First-principles data

aqueous cleavage of the Sn-O bond of Sn(OH)3-OSn(OH)2CH3 (a cluster model of a tin-oxo resist) by HF2⁻, 3 additional explicit H₂O, etchant at 1 mol L⁻¹, path starting with binding of the new group at the metal center; ωB97M-V/C-PCM//B3LYP-D4 (remark: this method missed its lab check; the change with temperature is unreliable; another path, with a much lower barrier, may be taken instead; the metal has fewer neighbors than in many solids, so may react far more easily than its film; the metal may hold too few waters; ωB97M-V's barriers on metals are below measured ones; forms with a further bridge, which can be much lower, were left out); log10 of the reaction rate per bond in 1/s from the Eyring equation at 80 °C with 1 M etchant: 6.8
the reaction Mo(C6H6)* → Mo(cyclo[CCHCHCHCHCH])* + H* on Si-terminated tetragonal MoSi2(112); RPBE//rev-vdW-DF2 (remark: this method puts whole depositions too far uphill); Δ_rE for separately adsorbed species: -0.12 eV
OsAl in Pm-3m, interstitial Cl, under 1 bar of Cl2, if no compound forms; r2SCAN+rVV10 on rescaled r2SCAN geometries (remark: not checked against measurements); log10 of the equilibrium concentration of dissolved Cl in atoms per host atom at 100 °C: -83.9; log10 of the equilibrium concentration of dissolved Cl in atoms per host atom at 400 °C: -48.7; log10 of the equilibrium concentration of dissolved Cl in atoms per host atom at 800 °C: -32.3
InGaZnO4 in the amorphous phase, O atom (bonded to 2 In and 1 Ga; 2.26 Å from the defect) at interstitial H (charge +1; as a hydroxyl; nearest metals Ga at 2.5 Å, In at 2.7 Å, In at 2.8 Å, Ga at 3.1 Å and In at 3.1 Å); r2SCAN (remark: such values missed their lab check; a learned potential made the glass); oxygen-17 quadrupolar coupling C_Q: 4.69 MHz; quadrupolar asymmetry: 0.30
V_O near the a-HfO2/a-SiO2 interface, 1.5 Å into the amorphous SiO2 from interface 1, total charge +2, reaction: H in the O vacancy + H on a nearby anion → the vacancy + H2; r2SCAN + harmonic transition-state theory (remark: one path at one site in one model; more than one step, with one saddle converged; only H's modes are counted; no tunnelling; not checked against measurements); reverse-rate isotope ratio, H over D, at T = 125 °C: 1.2; reverse-rate isotope ratio, H over D, at T = 400 °C: 1.5
reaction Al(EtCp)(CH3)* → Al(CH3)* + (EtCp)* on Al-terminated RuAl(100); r2SCAN+rVV10//rev-vdW-DF2 (remark: the same calculation in rev-vdW-DF2 missed its lab check; only an estimate, as no saddle converged); activation energy from the adsorbed reactant: 1.33 eV
amorphous In-Ga-Zn-O (In:Ga:Zn = 2:3:1), In atom (neighbours O at 2.06, 2.13, 2.14, 2.19, 2.26 and 2.53 Å; nearest metal Ga at 3.07 Å; 4.97 Å from the defect) at an O vacancy holding one H (charge 0; as H on metal; the missing O was bonded to 2 In and 2 Ga; nearest metals In at 1.7 Å, Zn at 1.8 Å, Ga at 2.2 Å, Ga at 3.2 Å and Ga at 3.6 Å); HSE06 on r2SCAN geometries (remark: not checked against measurements; a learned potential made the glass; it may ionize in a larger cell; this method's Ga and In couplings were 30 to 70% too small in two measured radicals; the isotropic part lacks core polarization; this form is never the stable one in HSE06); ¹¹⁵In hyperfine tensor average (A_xx + A_yy + A_zz)/3: 94.0 MHz; A_min(¹¹⁵In) (hyperfine principal value of smallest magnitude): 92.0 MHz; ¹¹⁵In HFCC (intermediate-magnitude principal component): 92.0 MHz; strongest principal hyperfine coupling to the indium-115 nucleus: 97.0 MHz
one Pt atom on free-standing monolayer 1H-WSe2 with one Se vacancy in the upper face, where it lands from above, in a periodic sheet of 80 atoms; r2SCAN+rVV10; highest occupied molecular orbital (HOMO) energy with respect to the vacuum on the atom's side of the sheet: -5.26 eV; LUMO energy referenced to vacuum at the atom-bearing face: -3.81 eV
TiSi in Pnma, free-standing 0.33 nm thick (100) film, 4 atomic layers, both faces Ti-terminated and cut 0.86 Å above the next Si layer; r2SCAN; geometry-optimised interlayer separation (layers 1 and 2 from the top): 0.365 Å; geometry-optimised interlayer separation (layers 2 and 3 from the top): 0.975 Å; geometry-optimised interlayer separation (layers 3 and 4 from the top): 0.365 Å
initially bare Si(100), with buckled dimers (p(2×2)), then modified (added F: 3.4 per nm²), recoil ejection of F from the surface, kick along the outward normal to the F atom, which has 1 F-Si bond to the surface and is outermost, 1.18 nm² cell at 0 K; r2SCAN (remark: Bader's method divides the host's own bonds unreliably); average Bader charge on the bonded Si neighbours prior to recoil: 0.83 e
adlayer of RuCp on Ru/Si-terminated CsCl-type RuSi(110), surface cell area 1.7 nm²; r2SCAN+rVV10//rev-vdW-DF2 (remark: not checked against measurements; a forced packing, past saturation); average formation energy per adsorbate at a coverage of 4.7 nm⁻², relative to bulk Ru and gas-phase CH4 and H2: 6.67 eV
amorphous In-Ga-Zn-O (In:Ga:Zn = 2:1:2), O atom (neighbours In at 2.03 Å (which has 4 O), In at 2.12 Å (5 O), In at 2.25 Å (5 O), In at 2.30 Å (6 O); 1.85 Å from the defect) at an O vacancy (charge +2; the missing O was bonded to 2 In and 1 Zn; nearest metals In at 2.3 Å, In at 2.4 Å, Zn at 2.8 Å, In at 2.8 Å and In at 3.1 Å); r2SCAN with a full core hole (remark: such values missed their lab check; a learned potential made the glass); O K-edge XAS onset shift vs. the same atom in the defect-free structure: 0.18 eV; centre-of-gravity shift of the O K-edge absorption spectrum with respect to the same atom in the defect-free cell: 0.06 eV
an O vacancy holding two H in amorphous Ga-Zn oxide (Ga:Zn = 5:1), Fermi level at the conduction band minimum, against ½O2 and ½H2; HSE06 (relaxed in HSE06) (remark: a learned potential made the glass; not checked against measurements); σ of the defect formation energy E^f over all sampled sites for q = +2: 0.59 eV; σ of the defect formation energy E^f over all sampled sites for q = 0: 0.63 eV
the gas-phase reaction SnMe3(NHiPr) → SnHMe3 + HN=CMe2; ωB97M(2)//PBE0-D3(BJ) (remark: not checked against measurements); reaction enthalpy at 298 K: 80.6 kJ/mol
(100)-oriented TiO2/SiO2 superlattice in the rutile structure, 3/1 cation-layer stacking, stress-free P2/m structure, axes of ideal rutile, monodomain, clamped-cell response at 0 K; LDA (remark: the same calculation in r2SCAN+rVV10 missed its lab check; undoped rutile TiO2 comes out much too soft); finite-field dielectric constant along the stacking direction between ±1 MV/cm: 42.5; field-induced out-of-plane polarization at 1 MV/cm: 3.67 μC cm⁻²; volumetric energy density on charging to 1 MV cm⁻¹ perpendicular to the layer planes: 1.83 J/cm³
β-Si3N4(0001) (NH2: 6.0 nm⁻², NH: 6.0 nm⁻²), band of the rock of NH2 bonded to Si (one mode per cell) at the reacting site after the step N-H* + SiMe2(NMe2)2 → N-SiMe2(NMe2)* + HNMe2, cell area 1.5 nm²; PBEsol (remark: such values missed their lab check in r2SCAN+rVV10; the product may have lower forms); harmonic frequency ω: 878 cm-1